1. MnCo2Ge [Fm-3m], Mn-site As (AsMn), As doping level: 12.5%: AM05 near-Fermi-level density of states (DOS, window half-width ≈ 0.4 eV) 0.481 states/eV per atom, spin polarization near the Fermi level 29.07 %, total magnetic moment per cell 38.01 Bohr magnetons, highest spin moment of any atom 3.022 Bohr magnetons
2. TaFePt2 [I4/mmm], neutral Fe monovacancy (VFe), 36-atom host supercell: DFT-r2SCAN near-Fermi-level density of states (DOS, window half-width ≈ 0.4 eV) 0.476 states/eV per atom, spin polarization near the Fermi level -42.37 %, total magnetic moment per cell 20.95 Bohr magnetons, highest spin moment of any atom 2.899 Bohr magnetons
3. Mg9InSn2 [P4/mmm], neutral H interstitial (H_i), 24-atom host supercell: DFT-r2SCAN (remark: doubtful) near-Fermi-level density of states (DOS, window half-width ≈ 0.4 eV) 0.317 states/eV per atom
4. Ca2Cu3NiAs4 [P-4m2]: HSE03 near-Fermi-level density of states (DOS, window half-width ≈ 0.4 eV) 0.331 states/eV per atom
5. ordered CoGa0.25Al0.75 [Pmmm]: rev-vdW-DF2 near-Fermi-level density of states (DOS, window half-width ≈ 0.4 eV) 0.533 states/eV per atom
6. IrAl5 [I4/mcm], neutral H interstitial (H_i), 24-atom host supercell: BLYP near-Fermi-level density of states (DOS, window half-width ≈ 0.4 eV) 0.271 states/eV per atom
7. HfTe3 [P21/m], Hf-site Zr (ZrHf), 1 out of 8: optB88-vdW near-Fermi-level density of states (DOS, window half-width ≈ 0.4 eV) 0.332 states/eV per atom
8. CdSn2Se3 [I4/mmm]: rev-vdW-DF2 near-Fermi-level density of states (DOS, window half-width ≈ 0.4 eV) 0.147 states/eV per atom
9. Ta2NbNi3Al6 [Cm], neutral Al monovacancy (VAl) (site 1 of 6), 36-atom host supercell: DFT-r2SCAN near-Fermi-level density of states (DOS, window half-width ≈ 0.4 eV) 0.629 states/eV per atom
10. Ti3Sn [Pm-3m], Ti-site Fe (FeTi), 1 out of 24: HSEsol near-Fermi-level density of states (DOS, window half-width ≈ 0.4 eV) 0.550 states/eV per atom, spin polarization near the Fermi level -0.61 %, total magnetic moment per cell 4.304 Bohr magnetons, highest spin moment of any atom 3.157 Bohr magnetons
11. Sc5HfN6 [C2/m], Mo substituting for Sc (site 1 of 3), 1 in 15: vdW-DF-C09 near-Fermi-level density of states (DOS, window half-width ≈ 0.4 eV) 0.165 states/eV per atom
12. CuIrIn4 [P4/mmm]: DFT-HSE06 near-Fermi-level density of states (DOS, window half-width ≈ 0.4 eV) 0.344 states/eV per atom
13. Mg3Ag2Ga4Al2 [P-3m1]: DFT (LDA) near-Fermi-level density of states (DOS, window half-width ≈ 0.4 eV) 0.283 states/eV per atom
14. Zr2InN [P63/mmc], Zr-site Na (NaZr), 1 out of 16: r2SCAN+SOC near-Fermi-level density of states (DOS, window half-width ≈ 0.4 eV) 0.348 states/eV per atom
15. ScZn2Ga2 [I4/mmm]: DFT-r2SCAN near-Fermi-level density of states (DOS, window half-width ≈ 0.4 eV) 0.237 states/eV per atom
16. TaMo2Si6 [C222], neutral Ta vacancy, 36-atom cell: DFT-PBEsol near-Fermi-level density of states (DOS, window half-width ≈ 0.4 eV) 0.317 states/eV per atom